DFT results

Formula & Case & Method & Remark & Segregation energy from a substitutional site in bulk TiSi2 (negative if bound) [eV] \\
\hline
Ta substituting for Ti at the coincidence interface of C54 TiSi2(001) with Si-terminated 3C-SiC(111) & substituting on the most open Ti site, one solute atom per 0.59 nm², matched at 3:7 surface cells, rotated by 10.7°, SiC strained by 1.6% and 1%, with a the shortest axis and c the longest & r2SCAN & not checked against measurements; an idealized interface, with no sites tried inside the SiC & 0.15 \\